First-principles data

uncovered (110) face of molybdenum, F atom (bonded to C) of intact adsorbed CF3, coverage 0.89 per nm² by r2SCAN on r2SCAN+rVV10 geometries => ground-state partial charge on F from Bader analysis -0.68 e, Q_Bader of F (final state, incl. core-hole charge) 0.02 e, Bader electrons gained by the adsorbate upon core-hole creation (overestimates the charge transfer) 0.46
cubic ordered In0.25Al0.75P (No. 215), hydrogen in an interstitial position, an ordered alloy by r2SCAN with HSE06 band edges (remark: a lower state may be missing) => maximum stable charge state, q_max 1 e, lowest value of q among the stable charge states -1 e
hexagonal boron nitride (No. 194), layered hexagonal structure, in tension along [2-1-10], other stresses relaxed by r2SCAN+rVV10 (remark: past the first instability in r2SCAN+rVV10) => lateral strain in the [0001] direction at 40% elongation -15.0 %
fluorine-passivated Si(100)-2×1 surface with a single F on every dimer atom, C atom (in C5H2F6O2; bonded to O and 2 C, and to Si of the surface) of reacted hexafluoroacetylacetone (enol) (inserted into a surface Si-Si bond), coverage 0.85 per nm² by HSE06 ΔSCF on r2SCAN+rVV10 geometries (remark: not checked against measurements; other products may be lower) => C 1s core-electron binding energy (CEBE) shift relative to C attached to O and 2 C in hexafluoroacetylacetone vapor, with heavy neighbors 1.31, 1.36 and 1.52 Å away -1.49 eV
a-InGaZnO4 model prepared by cooling at 3 K/ps, Zn atom (bonded to 4 O; 3.70 Å from the defect) at an O vacancy holding one H (charge -1; as H on metal; the missing O was bonded to 2 Ga and 2 Zn; nearest metals Ga at 1.6 Å, Zn at 1.7 Å, Zn at 2.0 Å, Ga at 2.5 Å and Zn at 3.4 Å) by HSE06 on r2SCAN geometries (remark: such values missed their lab check; a learned potential made the glass; it may ionize in a larger cell; metals trap two of the electrons, and in HSE06 such forms are almost never as stable as charge +1; the sign means little, as η is near 1) => ⁶⁷Zn quadrupole coupling C_Q (eQV_zz/h) -37.5 MHz
ZrO2(001) (monoclinic, hydroxylated, bridging OH at 7.5 nm⁻²), N atom (in C8H24N4Ta; bonded to 2 C and Ta; one of 2 alike) of the adsorbed product of the step O-H* + Ta(NMe2)5 → O-Ta(NMe2)4* + HNMe2, coverage 0.93 per nm² by r2SCAN ΔSCF on r2SCAN+rVV10 geometries (remark: not checked against measurements; the product may have lower forms) => N 1s core-level shift vs. N bonded to 2 C and Ta in gas-phase Ta(NMe2)5, averaged over 5 such atoms -0.14 eV, initial-state N 1s binding energy shift vs. N bonded to 2 C and Ta in gas-phase Ta(NMe2)5, mean of 5 such atoms 0.89 eV, final-state effect in the N 1s core-level binding energy shift with respect to N coordinated to 2 C and Ta in gas-phase PDMAT, averaged over 5 such atoms -1.03 eV
amorphous indium-gallium oxide (1:5 In:Ga), 12 In atoms, defect-free, quenched sample 7 by DFT-r2SCAN (remark: not checked against measurements; a learned potential made the glass) => atom-to-atom spread (1σ) of the initial-state In 1s shift 0.32 eV, minimum initial-state In 1s binding energy shift relative to the mean -0.73 eV, highest initial-state In 1s core-level shift (CLS) with respect to the atoms' mean binding energy 0.31 eV
β-trisilicon tetranitride, hydrogen in an interstitial position complexed with an oxygen-for-nitrogen substitution, on the N site with 3 Si neighbours at a mean 1.73 Å, net spin 1 μB at charge -1 and 0 μB at charge -2, in a metastable form at charge -2 by DD-r2SCAN (remark: one charge is never the lowest (negative U); the pair isn't bound at some charges) => double acceptor level (-1/-2) above E_v 6.08 eV, double acceptor level (-1/-2) below E_c 0.87 eV
trigonal ditantalum carbide (No. 164), vacancy-assisted iron migration, on Ta's site, paired with a vacancy of Ta, rich limits set by the pure elements or spontaneous vacancies, ignoring other compounds by RPBE on r2SCAN geometries (remark: the same calculation in r2SCAN missed its lab check; diffusion in real samples may be far faster) => Q with thermal equilibrium vacancies (Ta-rich limit) 7.48 eV, Q with thermal equilibrium vacancies (C-rich limit) 6.49 eV
m-hafnium(IV) oxide, nitrogen in an interstitial position complexed with a niobium-for-hafnium substitution, in its lowest form at each charge by DFT-HSE06 (remark: the pair may not be bound; the supercell may bias an open shell's anisotropy; not checked against measurements) => formation energy shift per percent of tensile biaxial (001) strain, q = +3, at E_F = E_V -8 meV/%, formation energy change per unit tensile strain under [100] uniaxial stress, q = +3, E_F at the valence band maximum 69 meV/%
non-crystalline Al2O3 with OH, rearranged, then with 5.4 chlorine per nm² replacing OH, recoil ejection of AlCl from the surface, kick along the outward normal to the group fragment of 1 Al and 1 Cl as a whole with ligands that it shared with its neighbours, which has 3 Al-O and 1 Cl-Al bonds to the surface and whose Al lies 3.80 Å below the highest atom, 1.11 nm² cell at 0 K by PBEsol on r2SCAN geometries (remark: not checked against measurements; a learned potential made the glass) => frozen-atom removal energy (to take neutral fragment of 1 Al and 1 Cl far away with every atom frozen) 11.69 eV
aluminium nitride, sodium-for-aluminum substitution, charge +2, spin 1, about C3v symmetry, nucleus: N with 3 Al at 1.89 to 1.92 Å and 1 Na at 2.21 Å, with the most spin, mean of 3 alike by DFT-HSE06 (remark: the ground state is unsure; may be spin-contaminated) => principal component of A(¹⁴N) with the smallest absolute value -8.22 MHz, ¹⁴N principal hyperfine coupling constant (middle by magnitude) -8.42 MHz, A(¹⁴N) principal value (largest in magnitude) 46.0 MHz, core spin-polarisation contribution to the ¹⁴N Fermi contact term -17.9 MHz